Simulation summary

compound	system	method	remark	result
(101)-oriented α-cristobalite SiO₂ with 4.9 single surface silanol groups per square nanometer	etch step (*O)3Hf(OH) + HF(g) + H2O(g) → (*O)3HfF + H2O(g) + H2O(g) (HF replacing OH, with H2O as the proton's relay; Hf in place of the reacting Si atom), 1.63 nm² slab model	RPBE//r2SCAN+rVV10	r2SCAN+rVV10 missed its lab check on barriers; a barrierless path may exist; the saddle may be that of another motion	activation barrier (from an intermediate) 0.43 eV; relative TS energy (separated reactants = 0) -1.11 eV; backward barrier from a reaction intermediate 0.85 eV; effective barrier (largest energy rise from an earlier to a later state along the pathway, including desorption) 0.88 eV
clean Si(001)-(2×1) apart from the reaction site	reaction AlCl2* → AlCl* + Cl* (decomposition of an adsorbed fragment; the group's Cl moves to a surface Si atom that is two bonds from its site, and its Al atom bonds to a surface Si atom that is three or more bonds from its site) at the two atoms of one dimer (Si-AlCl2 and Si-Cl), lateral cell area of 2.36 nm²	HSE06-D3(BJ)//r2SCAN+rVV10	r2SCAN+rVV10 missed its lab check on barriers; the saddle may be that of another motion; the surface rearranged as it relaxed	activation barrier relative to an intermediate 0.32 eV; reverse barrier relative to an intermediate state 0.32 eV; Ea,overall (largest energy increase from any state to a later one) 0.32 eV